Computed values

Crystal & Space group & Functional & Result & experimental value \\
\hline
C7H9NO6S & P-1 & hybrid DFT (HSE06) & calculated minimum vertical gap between the valence and conduction bands 4.39 eV; calculated band gap including spin-orbit coupling 4.28 eV & - \\
Ba4OSe3 & Pmm2, No. 25 & hybrid DFT (HSE06) & calculated minimum vertical gap between the valence and conduction bands 2.75 eV; calculated band gap including spin-orbit coupling 2.69 eV & - \\
GaUBr6 & C2/m, No. 12 & hybrid DFT (HSE06) & calculated minimum vertical gap between the valence and conduction bands 1.54 eV & - \\
CaMnSiO4(OH) & P212121, No. 19 & hybrid DFT (HSE06) & calculated minimum vertical gap between the valence and conduction bands 3.14 eV & - \\
ScHfTaO6 & P42nm, No. 102 & hybrid DFT (HSE06) & calculated minimum vertical gap between the valence and conduction bands 5.19 eV; calculated band gap including spin-orbit coupling 5.09 eV; calculated direct band gap with SOC 5.14 eV & - \\
Rb3PaPu2Te6 & C2/m, No. 12 & hybrid DFT (HSE06) & calculated minimum vertical gap between the valence and conduction bands 0.48 eV & - \\
Ba2SnSb2 & Cmc21, No. 36 & hybrid DFT (HSE06) & calculated minimum vertical gap between the valence and conduction bands 0.86 eV; calculated band gap including spin-orbit coupling 0.34 eV; calculated direct band gap with SOC 0.80 eV & - \\
Rb2Mg(CO3)2 & R-3m & hybrid DFT (HSE06) & calculated minimum vertical gap between the valence and conduction bands 6.31 eV; calculated band gap including spin-orbit coupling 6.31 eV & - \\
RbTlF4 & Pbcm, No. 57 & hybrid DFT (HSE06) & calculated minimum vertical gap between the valence and conduction bands 4.64 eV; calculated band gap including spin-orbit coupling 4.52 eV; calculated direct band gap with SOC 4.62 eV & - \\
SrFe12O19 & P63/mmc & hybrid DFT (HSE06) & calculated minimum vertical gap between the valence and conduction bands 3.04 eV & smallest direct gap 1.7 eV \\
KCrSeS & R3m & hybrid DFT (HSE06) & calculated minimum vertical gap between the valence and conduction bands 2.50 eV & - \\
BaLaAgCl6 & P-31c & hybrid DFT (HSE06) & calculated minimum vertical gap between the valence and conduction bands 5.30 eV; calculated band gap including spin-orbit coupling 5.27 eV; calculated direct band gap with SOC 5.27 eV & - \\